Simulation summary

- SmAsO<sub>4</sub> in I4<sub>1</sub>/a, (001) biaxial strain, ε<sub>∥</sub> = +1.6%, ε<sub>⊥</sub> = 0: GGA-PBEsol mean nearest-neighbour distance 1.837 Å, shortest O–neighbor distance in the first coordination shell 1.717 Å, largest O–ligand distance in the first coordination shell 1.717 Å
- YAu<sub>4</sub>In in Cmmm, using the YZn<sub>4</sub>In cell parameters: r2SCAN meta-GGA mean nearest-neighbour distance 2.699 Å, first-shell ⟨d⟩ at the Au site 2.781 Å
- In3Ga3PSb5 in Pm, +2.4% uniaxial strain along [001]: GGA-PBEsol strain energy 4.444 meV/atom, stress along the uniaxial loading direction (positive for tension) 2.023 GPa
- SnGeSi<sub>2</sub>O<sub>8</sub> in P3: r2SCAN+rVV10 (remark: doubtful: it includes the strain energy of another functional's geometry) formation energy -2.31 eV/atom
- FrCsNaSb in P-3m1: LAK average electron effective mass 0.16 m_e
- Zr4Ti4CuAg3 in I4mm: GGA-PBEsol mean density of states in a window of roughly ±0.4 eV centred on E<sub>F</sub> 0.919 states/eV per atom
- LaInS<sub>2</sub> in R-3m, under biaxial strain of -1.5% in the (0001) plane: HSE06 hybrid DFT average electron effective mass 0.99 m_e
- Sc<sub>4</sub>PdAu<sub>2</sub>Ga in R-3m: r2SCAN meta-GGA unit-cell parameter a 4.747 Å, cell parameter along the c axis 23.23 Å, calculated density 8.240 g cm⁻³, mean nearest-neighbour distance 2.872 Å